Calculated properties

With r²SCAN, we obtain for CsOH (Pnma) a depth of the self-trapped hole's level of 3.07 eV and a hole self-trapping energy of 1.08 eV.

With PBE, we obtain for LaY (P-6m2) a formation energy of 0.04 eV per atom.

Calculations on a (201)-oriented BaNiGe surface (Pnma) (non-spin-polarized) with r²SCAN yield a surface energy of 0.67 J/m².

Calculations on OV⁰ in 3C-SiC at (+0.8, +0.8, 0)% strain with ΔSCF r2SCAN with transition dipole from the orbitals yield a radiative lifetime of 31.0 ns.